DFT results

Crystal; Space group; Case; Method; Remark; Result
clean m-HfO2(-111); -; "N atom (in C2H6N; bonded to 2 C, and to Hf of the surface) of the adsorbed product of the step SiH(NMe2)3 → SiH(NMe2)2* + NMe2*, surface coverage 0.76 nm⁻²"; r2SCAN on r2SCAN+rVV10 geometries; the product may have lower forms; "ground-state q_Bader(N) -1.29 e; q_Bader(N) with the core hole (hole charge included) -1.19 e; adsorbate Bader electron gain in the core-hole state (overstates charge transfer) 0.29"
GaN(10-10), with one OH on each top Ga and one H on each top N; -; "N atom (in C8H25HfN4; bonded to 2 C and Hf; one of 3 alike) of reacted Hf(NMe2)4 (split into C6H18HfN3 (on O) and C2H7N (with H from the slab, with no bond to the surface)), coverage 1.01 per nm²"; r2SCAN on r2SCAN+rVV10 geometries; other products may be lower; "ground-state q_Bader(N) -1.27 e; q_Bader(N) with the core hole (hole charge included) -1.19 e; adsorbate Bader electron gain in the core-hole state (overstates charge transfer) 0.13; range of initial-state N 1s core-level shifts among like atoms (max − min) 0.10 eV"
Si(100)-(2×1) with every dimer capped by one NH2 and one H, the NH2 groups aligned on one side of the row; -; "surface N atom (bonded to 2 H and Si, and to Al of the adsorbate; donating an H bond to N; 0.1 Å below the adsorbate-free surface's top heavy atom) beside intact adsorbed AlMe3, surface coverage 0.85 nm⁻²"; r2SCAN on r2SCAN+rVV10 geometries; -; "ground-state q_Bader(N) -1.71 e; q_Bader(N) with the core hole (hole charge included) -1.50 e"
β-Si3N4(10-10) termination carrying 4.5 NH2 + 4.5 NH per nm²; -; "surface N atom (bonded to 2 H, and to O of the adsorbate; donating an H bond to N; 0.3 Å above the adsorbate-free surface's top heavy atom) beside reacted O2 (split into O (on Si) and H2NO (with NH2 from the slab, with no bond to the surface)), surface coverage 0.76 nm⁻²"; r2SCAN on r2SCAN+rVV10 geometries; "other products may be lower; less sure, as electrons probably drifted into a level that the hole pulls down"; q_Bader(N) with the core hole (hole charge included) -0.67 e
zinc-blende BN; -; carbon–carbon complex (C_B–C_B), charge 0, atom: N with 2 C at 1.47 Å and 2 B at 1.59 Å, 1.5 Å from the defect; DFT (r2SCAN); -; "N Bader charge q (ground state) -1.46 e; change in N Bader charge relative to the perfect crystal 0.73 e"
a-SiO2 between two TiN(001) contacts (1.7 extra O/nm²); -; "N atom (bonded to 5 Ti at 2.04 to 2.11 Å; 2.1 Å from the defect's centre; 2.2 Å into the electrode from the electrode's outer plane) at a Ti vacancy (in the electrode's outer plane) in a stack"; DFT (r2SCAN); one small model of the interface; q_Bader(N) in the ground state -1.69 e
(10-10) surface of AlN with one NH2 group bound to each outermost aluminum atom and one hydrogen atom to each outermost nitrogen atom; -; "surface N atom (bonded to 3 Al, and to Al of the adsorbate; 1.7 Å below the adsorbate-free surface's top heavy atom) beside the adsorbed product of the step N-AlMe2* + N2H4 → N-AlMe(NHNH2)* + CH4 (earlier: AlMe3 monomer binds at N-H and loses Me as CH4), surface coverage 1.08 nm⁻²"; r2SCAN on r2SCAN+rVV10 geometries; the product may have lower forms; "ground-state q_Bader(N) -2.41 e; q_Bader(N) with the core hole (hole charge included) -1.77 e"
sinoite (Si2N2O); -; nitrogen vacancy defect, charge +3, atom: N with 4 Si at 1.79 to 2.04 Å, 4.5 Å from the defect; DFT (r2SCAN); "metastable, as the same atoms form a lower defect; a lower, rearranged state exists"; "N Bader charge q (ground state) -2.30 e; change in N Bader charge relative to the perfect crystal 0.01 e"
Hf1 O4 Zr1; Pc; nitrogen–tantalum complex (N_O–Ta_Hf), polar orthorhombic phase, Hf and Zr in alternate (001) planes, charge 0, on the O site with 2 Hf at 2.13 to 2.25 Å and 2 Zr at 2.13 to 2.26 Å, atom: N with 1 Ta at 1.97 Å, 2 Zr at 2.12 to 2.23 Å, 1 Hf at 2.25 Å and 2 O at 2.50 to 2.51 Å, part of the defect; DFT (r2SCAN); -; N Bader charge q (ground state) -1.59 e
bare Al(111) surface; -; "N atom (in H3N2; bonded to H and N, and to 2 Al of the surface) of the adsorbed product of the step N2H4 → NHNH2* + H* (N2H4 dissociates at a bond to H), surface coverage 0.91 nm⁻²"; r2SCAN on r2SCAN+rVV10 geometries; the product may have lower forms; "ground-state q_Bader(N) -1.27 e; q_Bader(N) with the core hole (hole charge included) -1.13 e; adsorbate Bader electron gain in the core-hole state (overstates charge transfer) 0.46"
(101) surface of α-cristobalite SiO2 bearing 2.4 trimethylsiloxy and 2.4 OH groups per square nanometer; -; "N atom (in a molecule with no bond to the surface; bonded to 2 C and Sn; one of 3 alike) of intact adsorbed Sn(NMe2)4, surface coverage 0.61 nm⁻²"; r2SCAN on r2SCAN+rVV10 geometries; "one of several forms of this termination; at best metastable, as a reacted form is lower"; "ground-state q_Bader(N) -1.28 e; q_Bader(N) with the core hole (hole charge included) -1.18 e; adsorbate Bader electron gain in the core-hole state (overstates charge transfer) 0.08; range of initial-state N 1s core-level shifts among like atoms (max − min) 0.10 eV"